DFT results

At the GGA-PBEsol level, TiO₂:Al (rutile, 2 Al_Ti + 1 V_O in 16 f.u.) (most stable candidate in the search, +2% biaxially strained (101) layer with P1 symmetry) (remark: not checked against measurements; the rutile cell can't hold a distortion that may lower it; for one orientation of the dopants) shows a lowest zone-center optical phonon (47-atom cell, no LO-TO splitting) of 80 cm-1 and a highest zone-center optical phonon (47-atom cell, no LO-TO splitting) of 865 cm-1. At the GGA-PBEsol level, a (100)-oriented TiO₂/GeO₂ superlattice in the rutile structure (alternating 1 and 3 cation layers, stress-free, space group P2/m) (remark: not checked against measurements) shows a lowest zone-center optical phonon (24-atom cell, no LO-TO splitting) of 91 cm-1 and a highest zone-center optical phonon (24-atom cell, no LO-TO splitting) of 808 cm-1. According to GGA-PBEsol, TiO₂:Y,Li (rutile, 1 Y_Ti + 1 Li_i in 8 f.u.) (stress-free P1 structure, lowest-energy arrangement identified) (remark: not checked against measurements) has a lowest zone-center optical phonon (25-atom cell, no LO-TO splitting) of 60 cm-1 and a highest zone-center optical phonon (25-atom cell, no LO-TO splitting) of 812 cm-1. At the GGA-PBEsol level, a rutile TiO₂ supercell (8 formula units) with 2 Sn substituting for Ti (single quasirandom supercell with P1 symmetry at zero stress) (remark: not checked against measurements) shows a lowest zone-center optical phonon (24-atom cell, no LO-TO splitting) of 42 cm-1 and a highest zone-center optical phonon (24-atom cell, no LO-TO splitting) of 780 cm-1. At the GGA-PBEsol level, TiO₂ with a rutile-type crystal structure ((111) epi layer, imposed strain = 50% of the fully clamped value on IrO₂, sp. gr. C2/m) (remark: not checked against measurements) shows a lowest zone-center optical phonon (24-atom cell, no LO-TO splitting) of 22 cm-1 and a highest zone-center optical phonon (24-atom cell, no LO-TO splitting) of 806 cm-1. At the GGA-PBEsol level, a perovskite cell of 8 CaTiO₃ units with co-substitution of 6 Ca by La and 6 Ti by Al (one quasi-random cell, stress-free, space group Amm2) (remark: not checked against measurements) shows a lowest zone-center optical phonon (40-atom cell, no LO-TO splitting) of 31 cm-1 and a highest zone-center optical phonon (40-atom cell, no LO-TO splitting) of 795 cm-1. According to GGA-PBEsol, TiO₂ (anatase) ((101)-oriented film under -0.5% biaxial strain, space group C2/m) (remark: not checked against measurements) has a lowest zone-center optical phonon (24-atom cell, no LO-TO splitting) of 65 cm-1 and a highest zone-center optical phonon (24-atom cell, no LO-TO splitting) of 813 cm-1. According to GGA-PBEsol, rutile-type TiO₂ with 1 Zn and 2 Sb substituted on the Ti sublattice per 8-formula-unit cell (lowest-energy configuration found, zero stress, space group Imm2) (remark: not checked against measurements; its symmetry isn't settled; one mode may be slightly unstable; a negative frequency is imaginary) has a lowest zone-center optical phonon (24-atom cell, no LO-TO splitting) of -12 cm-1 and a highest zone-center optical phonon (24-atom cell, no LO-TO splitting) of 794 cm-1. According to GGA-PBEsol, a (001)-oriented TiO₂/HfO₂ superlattice in the rutile structure (7 and 1 cation planes in turn, stress-free, space group Pmna) (remark: not checked against measurements) has a lowest zone-center optical phonon (48-atom cell, no LO-TO splitting) of 41 cm-1 and a highest zone-center optical phonon (48-atom cell, no LO-TO splitting) of 803 cm-1. According to GGA-PBEsol, perovskite CaTiO3 with 2 La for Ca and 1 Ca vacancy in 8 formula units (lowest arrangement found, stress-free, space group Pmm2) (remark: not checked against measurements) has a lowest zone-center optical phonon (39-atom cell, no LO-TO splitting) of 56 cm-1 and a highest zone-center optical phonon (39-atom cell, no LO-TO splitting) of 814 cm-1. At the GGA-PBEsol level, perovskite CaTiO3 with 2 Sc for Ti and 1 O vacancy in 8 formula units (lowest arrangement found, stress-free, space group P1) (remark: not checked against measurements) shows a lowest zone-center optical phonon (39-atom cell, no LO-TO splitting) of 64 cm-1 and a highest zone-center optical phonon (39-atom cell, no LO-TO splitting) of 817 cm-1. At the GGA-PBEsol level, a (101)-oriented TiO₂/ZrO₂ superlattice in the rutile structure (alternating 2 and 1 cation layers, stress-free, space group P21/c) (remark: not checked against measurements; the rutile cell can't hold a distortion that may lower it) shows a lowest zone-center optical phonon (36-atom cell, no LO-TO splitting) of 58 cm-1 and a highest zone-center optical phonon (36-atom cell, no LO-TO splitting) of 787 cm-1.